At the DFT-r2SCAN level, Cu3AsO4 (P-43m, No. 215) shows a reflectivity for light of wavelength 450 nm of 16 %, a reflectivity for light of wavelength 550 nm of 18 %, a reflectivity for light of wavelength 633 nm of 16 % and a reflectivity for light of wavelength 650 nm of 17 %.
According to r²SCAN+rVV10, KBaAsS3 (P21/c, No. 14) has an E_form of -1.39 eV atom⁻¹.